First-principles data

We ran DFT (r2SCAN) on an O atom (bonded to 1 In and 2 Ga; 3.29 Å from the defect) at an O vacancy (charge 0; the missing O was bonded to 4 In; nearest metals In at 1.9 Å, In at 2.1 Å, In at 2.2 Å, Ga at 3.3 Å and In at 3.6 Å) in a-InGaO (In:Ga = 1:2) (remark: such values missed their lab check; a learned potential made the glass) and found that its ¹⁷O QCC (C_Q) is 5.06 MHz and its EFG asymmetry parameter η is 0.20.
We ran LAK on r²SCAN geometries on an O atom (bonded to 2 Ga and 1 Zn at 1.86 to 2.02 Å) in low-density non-crystalline InGaZnO₄ (mass density 5.24 g/cm³) (defect-free, quenched sample 4) (remark: such values missed their lab check; a learned potential made the glass) and found that its ¹⁷O QCC (C_Q) is 4.56 MHz.
When an O atom (bonded to 1 Ga and 2 Zn; 3.03 Å from the defect) at an O vacancy holding one H (charge +1; as H on metal; the missing O was bonded to 4 Zn; nearest metals Zn at 1.7 Å, Zn at 2.1 Å, Zn at 2.8 Å, Zn at 3.2 Å and Zn at 3.6 Å) in amorphous Ga-Zn oxide (Ga:Zn = 1:5) is calculated with LAK on r²SCAN geometries (remark: such values missed their lab check; a learned potential made the glass; includes a lasting rearrangement of the glass), the ¹⁷O QCC (C_Q) is 4.52 MHz.
When an O atom (bonded to 3 Ga at 1.82 to 2.04 Å) in amorphous Ga-Zn oxide (Ga:Zn = 5:1) (defect-free, quenched sample 2) is calculated with DFT (r2SCAN) (remark: such values missed their lab check; a learned potential made the glass), the ¹⁷O QCC (C_Q) is 3.65 MHz and the EFG asymmetry parameter η is 0.64.
We ran LAK on r²SCAN geometries on an O atom (bonded to 3 In and 1 Zn; 3.28 Å from the defect) at interstitial H (charge +1; as a hydroxyl; nearest metals Zn at 2.4 Å, In at 2.7 Å, In at 2.7 Å, Zn at 2.8 Å and In at 2.9 Å) in amorphous In-Zn oxide (In:Zn = 2:1) (remark: such values missed their lab check; a learned potential made the glass; includes a lasting rearrangement of the glass) and found that its ¹⁷O QCC (C_Q) is 2.49 MHz.
When an O atom (bonded to 1 In and 2 Zn; 3.94 Å from the defect) at an O vacancy (charge 0; the missing O was bonded to 2 In and 2 Zn; nearest metals In at 1.7 Å, In at 2.2 Å, Zn at 2.2 Å, Zn at 2.6 Å and In at 3.4 Å) in amorphous InGaZnO_x (In/Ga/Zn molar ratio 4/2/3) is calculated with LAK on r²SCAN geometries (remark: such values missed their lab check; a learned potential made the glass), the ¹⁷O QCC (C_Q) is 4.48 MHz.
When an O atom (bonded to 1 In, 2 Ga and 1 Zn at 1.97 to 2.07 Å) in amorphous InGaZnO_x (In/Ga/Zn molar ratio 1/4/1) (defect-free, quenched sample 1) is calculated with DFT (r2SCAN) (remark: such values missed their lab check; a learned potential made the glass), the ¹⁷O QCC (C_Q) is 2.80 MHz and the EFG asymmetry parameter η is 0.58.
We ran DFT (r2SCAN) on an O atom (bonded to 2 In and 1 Ga at 1.86 to 2.14 Å) in a-InGaO (In:Ga = 1:1) (defect-free, quenched sample 1) (remark: such values missed their lab check; a learned potential made the glass) and found that its ¹⁷O QCC (C_Q) is 4.81 MHz and its EFG asymmetry parameter η is 0.39.
We ran LAK on r²SCAN geometries on an O atom (bonded to 4 Zn; 3.38 Å from the defect) at an O vacancy holding two H (charge +2; as one H on metal and a hydroxyl; the missing O was bonded to 2 In and 2 Zn; nearest metals Zn at 1.8 Å, In at 2.1 Å, In at 2.4 Å, Zn at 3.0 Å and Ga at 3.4 Å) in amorphous InGaZnO_x (In/Ga/Zn molar ratio 1/1/2) (remark: such values missed their lab check; a learned potential made the glass) and found that its ¹⁷O QCC (C_Q) is 1.91 MHz.
We ran LAK on r²SCAN geometries on an O atom (bonded to 2 In and 1 Ga; 3.12 Å from the defect) at an O vacancy holding one H (charge -1; as H on metal; the missing O was bonded to 3 In; nearest metals In at 1.5 Å, In at 2.2 Å, Ga at 2.5 Å, In at 2.7 Å and In at 3.5 Å) in amorphous InGaZnO_x (In/Ga/Zn molar ratio 3/1/2) (remark: such values missed their lab check; a learned potential made the glass; it may ionize in a larger cell; metals trap two of the electrons, and in HSE06 such forms are almost never as stable as charge +1; includes a lasting rearrangement of the glass) and found that its ¹⁷O QCC (C_Q) is 5.46 MHz.
When an O atom (bonded to 1 Ga and 2 Zn at 1.80 to 1.91 Å) in amorphous In-Ga-Zn oxide (In:Ga:Zn = 1:3:6) (defect-free, quenched sample 3) is calculated with r²SCAN with semicore states (remark: such values missed their lab check; a learned potential made the glass), the ¹⁷O QCC (C_Q) is 3.83 MHz.
When an O atom (of a hydroxyl; neighbours In at 2.27 Å (which has 4 O), In at 2.32 Å (5 O), In at 2.34 Å (5 O); H at 0.993 Å; 0.99 Å from the defect) at interstitial H (charge -1; as a hydroxyl; nearest metals In at 2.6 Å, In at 2.7 Å, In at 2.8 Å, In at 2.8 Å and In at 3.1 Å) in In₂O₃ (amorphous) is calculated with DFT (r2SCAN) (remark: such values missed their lab check; a learned potential made the glass; it may ionize in a larger cell; metals trap two of the electrons, and in HSE06 such forms are almost never as stable as charge +1; includes a lasting rearrangement of the glass), the ¹⁷O QCC (C_Q) is -3.92 MHz and the EFG asymmetry parameter η is 0.56.
We ran DFT (r2SCAN) on an O atom (bonded to 1 In, 1 Ga and 1 Zn; 2.75 Å from the defect) at an O vacancy holding two H (charge +2; as one H on metal and a hydroxyl; the missing O was bonded to 2 Ga and 1 Zn; nearest metals Ga at 1.8 Å, Ga at 1.9 Å, Zn at 2.1 Å, Ga at 2.5 Å and Ga at 3.7 Å) in amorphous InGaZnO_x (In/Ga/Zn molar ratio 2/1/1) (remark: such values missed their lab check; a learned potential made the glass) and found that its ¹⁷O QCC (C_Q) is 4.93 MHz and its EFG asymmetry parameter η is 0.37.
When an O atom (bonded to 1 In and 2 Ga; 3.74 Å from the defect) at interstitial H (charge -1; as H on metal; nearest metals Ga at 1.8 Å, In at 2.0 Å, In at 2.7 Å, In at 3.0 Å and Ga at 3.0 Å) in amorphous InGaZnO_x (In/Ga/Zn molar ratio 2/2/1) is calculated with LAK on r²SCAN geometries (remark: such values missed their lab check; a learned potential made the glass; usually not the lowest form at this charge), the ¹⁷O QCC (C_Q) is 5.33 MHz.
When an O atom (bonded to 1 In, 1 Ga and 1 Zn; 3.19 Å from the defect) at an O vacancy (charge 0; the missing O was bonded to 1 In and 2 Ga; nearest metals Ga at 1.5 Å, Ga at 1.6 Å, In at 2.7 Å, Zn at 3.3 Å and In at 3.5 Å) in amorphous InGaZnO_x (In/Ga/Zn molar ratio 1/3/2) is calculated with HSE06 on r²SCAN geometries (remark: such values missed their lab check; a learned potential made the glass), the ¹⁷O QCC (C_Q) is 5.64 MHz.